[r²SCAN] VNi (space group Pmma): absorption of a small sphere in water (400 to 700 nm) = 9.0 μm²/μm³, absorption of a small sphere in water (700 to 1350 nm) = 3.7 μm²/μm³
[r²SCAN] Ni4Cu3Zn2 (space group C2/m): absorption of a small sphere in water (400 to 700 nm) = 18 μm²/μm³, absorption of a small sphere in water (700 to 1350 nm) = 4.7 μm²/μm³
[r²SCAN+rVV10] Y8GeP3Te3 (space group R-3m): absorption of a small sphere in water (400 to 700 nm) = 12 μm²/μm³, absorption of a small sphere in water (700 to 1350 nm) = 12 μm²/μm³
[r²SCAN] Ca6Pd5Pt (space group Cmmm): absorption of a small sphere in water (400 to 700 nm) = 37 μm²/μm³, absorption of a small sphere in water (700 to 1350 nm) = 3.8 μm²/μm³